Nb4V2C3, (10-10) film, about 9 Å thick ({11-20} on the underlying hexagonal axes) | PBEsol+DMFT | calculated band gap 0.00 eV
Cs3K2AuAs2 in R-3m, (11-20) surface, 14.9 Å film | HISS | calculated band gap 0.80 eV
VP₄ (001) in C2/m, 14.6 Å slab | PBEsol+DMFT | calculated band gap 0.00 eV
Zr₅Ga₃ (101) in I4/mcm, 11.9 Å slab | N12 | calculated band gap 0.00 eV; vs measured: bulk Zr5Ga3 (phase not stated): band gap = 0 eV (a metal, no gap)
Sc₂Te₃ in Fddd | DFT-HSE06 | calculated band gap 0.68 eV
In₄Al₂AsSb₅ in C2 | SCAN | calculated band gap 0.27 eV
Sc₂Ag₂Ti₂Se₅S₃ in Cm | optB88-vdW | calculated band gap 0.00 eV
TaSnPt2Se8 in Pm, sheet, 1 layer | rVV10 | calculated band gap 0.00 eV